monoclinic MgPbSn$_{2}$Te$_{4}$ [P2/m], Sb$_{Pb}$ center, 1/4 substitution
functional: r²SCAN
energy of substitution: 1.30 eV

monoclinic zirconium dioxide, Sr$_{Zr}$ center, 1/8 substitution
functional: DD-RSH-CAM
remark: doubtful: the moment doesn't fit the electron count, so bands are partly filled on this k-mesh
calculated largest spacing between adjacent energy levels near the Fermi level: 3.463 eV
calculated occupied-unoccupied gap: 0.000 eV
total magnetization of the cell: 1 Bohr magnetons
largest on-site spin moment: 0.662 Bohr magnetons
measured: undoped ZrO2 (monoclinic, P21/c): band gap = 5.83 eV (direct)

AlB2-type molybdenum diboride, Cr$_{Mo}$ center, 1/8 substitution
functional: PBEsol+SOC
remark: doubtful
total magnetization of the cell: 1.596 Bohr magnetons

LiNbO3-type MgTiO3 [R3c], Na substituting for Mg, 1 in 8
functional: PBEsol
total magnetization of the cell: 0.994 Bohr magnetons
largest on-site spin moment: 0.102 Bohr magnetons

(110)-oriented tetragonal Co$_{3}$Pt$_{4}$Cu surface [P4/mmm], 3.8 Å thick film
functional: optB88-vdW
WF: 5.25 eV

orthorhombic Nb$_{6}$AgHg$_{3}$ [Amm2]
functional: r²SCAN
B$_{0}$: 133 GPa

VW2 [I4/mmm], (001) surface, 13.9 Å film
functional: r²SCAN
surface formation energy: 4.53 J m-2

Ag3Al [C2/c]
functional: LDA
DOS near E$_{F}$ (about ±0.4 eV): 0.291 states/eV per atom

SrMgGe [Pnma], P substituting for Ge, 1 in 8
functional: HSE06
remark: doubtful: a missing or small moment may come from starting with too little spin, or none
calculated largest spacing between adjacent energy levels near the Fermi level: 0.426 eV
calculated occupied-unoccupied gap: 0.000 eV
total magnetization of the cell: 0.000 Bohr magnetons
largest on-site spin moment: 0.000 Bohr magnetons

rhombohedral Cu$_{2}$Ni$_{3}$Ge$_{2}$ [R$\bar{3}$m]
functional: LDA
calculated energy gap: 0.00 eV

triclinic PdPtSn$_{2}$S$_{8}$ [P$\bar{1}$]
functional: SevenNet-l3i5+D3(BJ) (machine-learned potential)
polycrystalline shear modulus in the Voigt-Reuss-Hill approximation: 17.01 GPa
VRH-averaged elastic modulus E: 45.57 GPa
maximum zone-centre vibrational frequency of the computational cell: 335.5 1/cm
PdSnS$_{4}$–PtSnS$_{4}$ mixing energy (C2/m endmembers as reference): -3.559 meV atom⁻¹
Poisson's ratio (Voigt–Reuss–Hill average): 0.339

Zr3NbCo8 [R3m], Ta substituting for Zr (next to 12 Co, 1 Nb and 3 Zr), 16.7% Ta
functional: HSE12
remark: doubtful: this method may have relaxed the cell to another structure than the given one
DOS near E$_{F}$ (about ±0.4 eV): 0.621 states/eV per atom

(11$\bar{2}$0)-oriented rhombohedral Na$_{3}$LaCl$_{6}$ surface [R$\bar{3}$], 14.0 Å thick film
functional: HISS
calculated minimum direct band gap: 6.421 eV

monoclinic ordered Ba$_{0.5}$Sr$_{0.5}$Ca$_{2}$P$_{2}$ [C2/m]
functional: PBEsol
remark: doubtful: it relaxed to a cell whose proportions differ from the given one's by over 8%
hole effective mass (harmonic mean over directions): 0.765 m_0
polycrystalline shear modulus in the Voigt-Reuss-Hill approximation: 23.35 GPa
VRH-averaged elastic modulus E: 59.32 GPa
maximum zone-centre vibrational frequency of the computational cell: 267.2 1/cm
BaCa$_{2}$P$_{2}$–SrCa$_{2}$P$_{2}$ mixing energy (P$\bar{3}$m1 endmembers as reference): 5.112 meV atom⁻¹
Poisson's ratio (Voigt–Reuss–Hill average): 0.270

(110)-oriented cubic AuCu surface [Pm$\bar{3}$m], 4.3 Å thick film
functional: LDA
WF: 5.36 eV

Ga7P3As2Sb2 [P1], neutral Ga vacancy (site 1 of 7), 28-atom cell
functional: r²SCAN
calculated largest spacing between adjacent energy levels near the Fermi level: 0.715 eV
calculated occupied-unoccupied gap: 0.000 eV